formula & space group & case & functional & remark & defect formation energy [eV] \\
\hline
Sc1 Se2 Y1 & P3̄m1 & neutral Se-site vacancy, 36-atom supercell, elemental reference states & PET-OMAD-S (machine-learned potential) & - & 4.41 \\
Cd6 S1 Se7 Zn2 & P3m1 & neutral Cd-site vacancy (site 4 of 6), 48-atom supercell, elemental reference states & MACE-MPA-0+D3(BJ) (machine-learned potential) & - & 2.37 \\
Cd2 Mg1 Te6 Zn3 & Pmm2 & neutral antisite Cd on the Te sublattice (site 3 of 6), 24-atom supercell, elemental reference states & PET-OMat-S (machine-learned potential) & - & 2.92 \\
Al2 Ca1 Zn4 & I4/mmm & neutral Ca-site vacancy, 28-atom supercell, elemental reference states & AM05 & doubtful: it includes the strain energy of another functional's geometry & 1.73 \\
Ag1 Au4 Ca2 Ga3 & P4̄m2 & neutral Ga-site vacancy (8-fold site), 30-atom supercell, elemental reference states & PET-OMAD-S (machine-learned potential) & - & 1.38 \\
V2OF4 & P-1 & neutral O interstitial, 28-atom cell, from the pure elements & PBEsol & doubtful: it relaxed to a cell whose proportions differ from the given one's by over 8% & -0.98 \\
Ir1 La2 Pd3 Sn4 & P4̄m2 & neutral La-site vacancy, 30-atom supercell, elemental reference states & HSE06 & doubtful: it includes the strain energy of another functional's geometry & 4.34 \\
Ca2 O3 Zn1 & Immm & neutral O-site vacancy (site 2 of 2), 30-atom supercell, elemental reference states & r2SCAN & - & 5.73 \\
Ge1 Ni3 Pd2 Si3 & Amm2 & neutral Ge-site vacancy, 36-atom supercell, elemental reference states & r2SCAN & - & -0.73 \\
C7 Hf3 Nb3 Ti1 & Cm & neutral Hf-site vacancy (site 3 of 3), 42-atom supercell, elemental reference states & MS0 & doubtful: it includes the strain energy of another functional's geometry & 7.92 \\
Ge1 Ni2 Sr1 & P6₃/mmc & neutral Ni-site vacancy, 32-atom supercell, elemental reference states & r²SCAN+rVV10 & - & 0.55 \\
In2Ga2Se3Te & P3m1 & neutral Te vacancy (site 1 of 2), 48-atom cell, from the pure elements & r²SCAN+rVV10 & - & 2.56 \\